{"compound": "CH3-terminated amorphous SiO2 (4.1 Si-CH3 nm⁻²)", "system": "surface O atom (bonded to 2 Si, and to Zr of the adsorbate; 1.5 Å below the adsorbate-free surface's top heavy atom; one of 2 alike) beside intact adsorbed ZrCl4, areal coverage of 0.69 per square nanometer", "method": "HSE06 ΔSCF on r²SCAN+rVV10 geometries", "remark": "its lab check passed, but had no case like this; one small patch, and a learned potential made the glass; at best metastable, as a reacted form is lower", "core-level O 1s binding energy (from the vacuum level of the adsorbate-free surface, calibrated to one measured line) [eV]": 537.76, "core-level O 1s binding-energy shift (relative to the substrate's own line) [eV]": 0.49}